First-principles data

Q: What does HSEsol give for the lanthanum aluminum germanide LaAlGe<sub>2</sub> in P-3m1?
A: The theoretical electronic band gap is 0.00 eV.

Q: What does r2SCAN+D3(BJ)-ATM give for a neutral Se vacancy (site 2 of 5) in Hf4S2Se5Te in Pm (48-atom cell) (remark: doubtful: the moment doesn't fit the electron count, so bands are partly filled on this k-mesh)?
A: The net magnetic moment of the simulation cell (spin only) is 0.500 μ_B and the max. atomic spin moment m<sub>s</sub> is 0.057 μ_B.

Task: estimate the r²SCAN result for a (010)-oriented surface of manganese rhodium germanide Mn<sub>2</sub>Rh<sub>3</sub>Ge in Cmmm (6.4 Å film).
Answer: D(E) averaged from about 0.2 eV below to about 0.2 eV above E<sub>F</sub> 0.541 states/eV per atom, spin polarisation near the Fermi level 14.81 % and max. atomic spin moment m<sub>s</sub> 4.258 μ_B

Q: What does evGW0@r2SCAN give for cubic pyrochlore calcium pyroniobate?
A: The theoretical largest spacing between adjacent energy levels near the Fermi level is 3.491 eV and the theoretical HOMO-LUMO energy gap ΔE<sub>HL</sub> is 3.491 eV.
In experiments on Ca2Nb2O7 (phase not stated), the band gap is 4.3 eV (powder).